Simulation summary

## Co2Al2Si (cobalt aluminum silicide) (P-3m1), uniaxial strain ∥ [0001]: +1%
HISS results
calculated band gap E_g: 0.0 eV

## intermetallic TaPt2 (Immm), at 3 gigapascals
MACE-MPA-0 (machine-learned potential) results
lowest ω_opt(Γ) (< 0 if imaginary): 93.38 cm-1

## SbInTe2 (R-3m)
BEEF-vdW results
volume: 34 Å^3/atom

## intermetallic SrPdCd4 (P-6m2), with the lattice vectors of SrPdAg4
r²SCAN+SOC results
calculated band gap E_g: 0.0 eV

## Cd3Zn2Se2Te3 (R3m)
PBEsol results
C13: 32.10 GPa
C33: 84.17 GPa
C44: 15.44 GPa
ν_VRH: 0.335
longitudinal acoustic velocity (polycrystalline average): 3.555 km/s
isotropic aggregate V_S: 1.772 km/s

## BeCu2GeS4 (I-42m), with the lattice vectors of BeCu2SiS4
HSE06 results
calculated minimum direct energy gap: 1.891 eV

## Ti2As (titanium arsenide) (P-62m)
rev-vdW-DF2 results
remark: doubtful: the average over energy may be far from the value at the Fermi level itself, and can even change the other way
density of states within about 0.2 eV of the Fermi energy: 1.203 states/eV per atom

## RbCsI2Se6 (Pm)
PBE0 results
remark: doubtful
calculated band gap E_g: 1.5 eV